First-principles data

rVV10 run on CoIrZr2 [Cmcm] (remark: doubtful: it includes the strain energy of another functional's geometry) finished: formation energy per atom = -0.60 eV per atom
r2SCAN meta-GGA run on MgHgTe2 [I-42d], (110) surface, 13.7 Å film finished: electron affinity χ = 3.95 eV
SevenNet-l3i5 (machine-learned potential) run on NiZr4P [P4/mcc] finished: volume = 18.7 Å³ per atom
HISS run on ZnNa2SiSe4 [I-4], (1 0 0) facet, 10.0 Å thick film finished: electron affinity χ = 3.06 eV
rev-vdW-DF2 run on Cu3NiO4 [Fmmm] finished: near-Fermi-level density of states (DOS, window half-width ≈ 0.4 eV) = 0.580 states/eV per atom, near-EF spin polarization = 0.89 %, maximum atom-resolved spin moment = 0.276 μB
DFT-LDA run on Ba3Mn3Zn3Se8S [P1], middle pair (remark: not the ground state) finished: total spin moment per cell = 30 μB, maximum atom-resolved spin moment = 4.567 μB
SOGGA run on SrSn2Ge2, (11-20) film, about 10 Å thick (on the ordered crystal's own axes) finished: near-Fermi-level density of states (DOS, window half-width ≈ 0.2 eV) = 0.532 states/eV per atom
DFT (PBEsol) run on Ga3PdCa3Ge2 [P31m], Al_Ge center, 1 in every 6 substituted finished: near-Fermi-level density of states (DOS, window half-width ≈ 0.4 eV) = 0.387 states/eV per atom
r2SCAN meta-GGA run on TiMo3 [Cmmm], (010) surface, 11.2 Å film finished: E_surf = 2.74 J/m2
revTPSS run on IrBa3O6 [C2/m] finished: net magnetization = 0.30 μB per atom
DFT-LDA run on Na2CoSe2 [Ibam] (remark: not the ground state) finished: near-Fermi-level density of states (DOS, window half-width ≈ 0.4 eV) = 0.640 states/eV per atom, near-EF spin polarization = -56.40 %, maximum atom-resolved spin moment = 2.111 μB
HSE06 hybrid DFT run on YAuSi [Pnma], neutral H interstitial, 24-atom cell finished: near-Fermi-level density of states (DOS, window half-width ≈ 0.4 eV) = 0.276 states/eV per atom
DFT (PBEsol) run on Cs2Cu2Cd2Se3S [Cm] finished: formation energy per atom = -0.67 eV per atom
r2SCAN+D3(BJ)-ATM run on ordered AlP0.6As0.4 [C2], neutral v_P center (site 1 of 2), 30-atom supercell, elemental reference states (remark: doubtful: it includes the strain energy of another functional's geometry) finished: formation energy E_f = 4.86 eV
r2SCAN meta-GGA run on Ni4La6N6Sb3P [Amm2] finished: average Sb nearest-neighbor distance = 2.096 Å
rev-vdW-DF2 run on CdNa2SiSe4 [I-4], (1 0 0) facet, 16.7 Å thick film (remark: doubtful: it includes the strain energy of another functional's geometry) finished: E_surf = 0.33 J/m2
r2SCAN+SOC run on SrCaPd4In2 [P-6m2], neutral Pd vacancy (11-fold site), 32-atom cell, from the pure elements (remark: doubtful: it includes the strain energy of another functional's geometry) finished: formation energy E_f = 1.14 eV
HSE06 hybrid DFT run on IrTi2Si2 [C2/m], (0 1 0) facet, 3.9 Å thick film finished: theoretical band gap Eg = 0.00 eV
PBEsol+DMFT run on RuI3 [P-31m] finished: largest lasting magnetic moment of any d shell in the paramagnetic regime = 0.625 μB, largest instantaneous d-shell moment m_inst = 1.477 μB
HSE06 hybrid DFT run on CuNiBa6 [P-31c], (10-10) facet, 13.2 Å thick film finished: theoretical band gap Eg = 0.00 eV
HSE06 hybrid DFT run on CoAg2ScF7 [Imma] (remark: not the ground state) finished: maximum atom-resolved spin moment = 2.700 μB
r2SCAN meta-GGA run on Co2HfP2 [P-3m1], neutral v_Hf center, 30-atom supercell, elemental reference states finished: formation energy E_f = 3.42 eV
DFT (PBEsol) run on PdMnP [P4/nmm], (1 0 0) facet, 5.4 Å thick film finished: theoretical band gap Eg = 0.00 eV
r2SCAN meta-GGA run on cinnabar-type HgSe, B_Hg center, 1 in every 12 substituted finished: c-axis lattice parameter = 9.832 Å, avg. dopant–NN distance (2 neighbors) = 2.071 Å, lattice volume change on a per-atom basis = -4.546 %
vdW-DF-cx run on CuBe3Se2Te2 [C2] (remark: doubtful: it includes the strain energy of another functional's geometry) finished: formation energy per atom = -0.40 eV per atom
TPSSh run on UCs2I4Br2 [I4/mmm] finished: net magnetization = 0.22 μB per atom
EAM (force field) run on Fe4Mo [I4/m] (remark: without LO-TO splitting) finished: highest Γ-point phonon frequency = 286 1/cm
HLE17 run on In4AlP4Sb [Cm], (11-20) surface, 8.4 Å film finished: valence band maximum below the vacuum level = 6.13 eV
DFT (PBEsol) run on ordered Cd0.2Zn0.8Te [Cm] finished: CBM effective mass = 0.08 m₀
HSE06 hybrid DFT run on ordered Sn0.25Ge0.75S0.5Te0.5 [Pm], Pb_Ge center (next to 1 S), 1 in every 12 substituted finished: theoretical largest Eg near the Fermi energy = 0.391 eV, theoretical ε(lowest unoccupied) − ε(highest occupied) = 0.391 eV
DFT-LDA run on PdCa2H4 [I4/mmm] finished: theoretical largest Eg near the Fermi energy = 0.493 eV, theoretical ε(lowest unoccupied) − ε(highest occupied) = 0.493 eV
HSE06 hybrid DFT run on RuCoYGe2 [I-4m2], (1 0 0) facet, 6.1 Å thick film finished: theoretical band gap Eg = 0.00 eV